First-principles data

tetragonal ZnHg2Cd2Se5 (space group I-4m2, #119); DFT-HSE06; length of lattice vector a 4.282 Å; lattice constant c 30.48 Å
NbCo2Cu (space group Fm-3m), (110) surface, 8.2 Å film; DFT-HSE06; theoretical E_gap 0.00 eV
WVS2Se2 (space group P1), Bi substituting for S (site 4 of 4), 1 in 8; r²SCAN+D3(BJ); energy of substitution 2.51 eV
orthorhombic HgKC2N2I (space group Cmcm, #63), Sr_K center, sublattice concentration 1/6; DFT-r2SCAN (remark: doubtful); energy of substitution -0.39 eV
tetragonal Ta3B2 (space group P4/mbm, #127); DFT (LDA); density of electronic states g(E) within roughly 0.4 eV on either side of the Fermi level 0.293 states/eV per atom
trigonal ZnHg2STe2(11-20) surface (space group P3m1, #156), 8.7 Å slab; HSEsol; E_vac − E_CBM 4.15 eV
tetragonal NiVBaP2 (space group I-4m2, #119); PET-OMat-S (machine-learned potential); volume 19.6 Å^3/atom
triclinic Hf4NO (space group P-1, #2); HSE12; density of electronic states g(E) within roughly 0.4 eV on either side of the Fermi level 0.299 states/eV per atom